ilmenite-type magnesium metastannate (R-3, No. 148) | r2SCAN meta-GGA | elastic stiffness constant C33 247.0 GPa | elastic stiffness constant C44 76.52 GPa | VRH Poisson's ratio 0.275 | longitudinal sound velocity v_l (polycrystalline) 6.970 km/s | isotropic aggregate V_S 3.882 km/s | elastic Debye temperature θ_D 573.7 K
Ga2AlN3 (P3m1), P3m1 order with 17% unlike pairs | DFT (PBEsol) | volume per atom 11.1 Å³ per atom
Li2TaNbO6 (R3), +1% uniaxial strain along [0001] | DFT (PBEsol) | calculated E_g (direct) 3.501 eV
InAlN2 (P-6m2) | DFT-LDA | heat of formation -0.62 eV per atom
Ba2O6RuTa (P4/mmm, No. 123) | r2SCAN meta-GGA | magnetization M 0.11 μB per atom
Ni4O8Pb (R-3m, No. 166) | r2SCAN meta-GGA | magnetization M 0.15 μB per atom
N6Sc5Y (C2/m, No. 12) | DFT (PBE) | volume per atom 12.1 Å³ per atom
Zr2GeSiO8 (I-4), -3% uniaxial strain along [100] | DFT-LDA | volume per atom 9.8 Å³ per atom
Ag5InSbSn (Pmm2, No. 25), ε_biax = +1.5% in the (001) plane | PET-OMAD-S (machine-learned potential) | volume per atom 19.7 Å³ per atom
O6Pb2SnTi (R3m, No. 160) | r2SCAN meta-GGA | heat of formation -2.05 eV per atom
TiNbGe2 (Cmmm) | PW91 | calculated VBM–CBM gap 0.00 eV
Mg3O4Zn (Pm-3m, No. 221), under 20 GPa pressure | PBE+D4 | volume per atom 8.8 Å³ per atom